First-principles data

Crystal & Method & Remark & Result \\
\hline
gas-phase reaction CHI3 → CI3 + H & PBE0-D3(BJ) & - & bond dissociation energy at 298 K (as an enthalpy) 364.4 kJ/mol; ΔS(298 K, 1 bar) for the reaction 119 J/(mol K) \\
gas-phase reaction BCl3(C2H4) → BCl3 + C2H4 & CCSD(T)//PBE0-D3(BJ) & a ligand is only loosely held & bond dissociation energy at 298 K (as an enthalpy) 6.2 kJ/mol \\